Computed values

crystal	functional	remark	log10 of the desorption rate constant in s⁻¹ (200 °C)	log10 of the desorption rate constant in s⁻¹ (300 °C)	log10 of the desorption rate constant in s⁻¹ (400 °C)
MoOCl4 on Mo(321)	detailed balance with unit sticking on rev-vdW-DF2	this method missed its lab check on binding energies	-54.7	-42.1	-33.3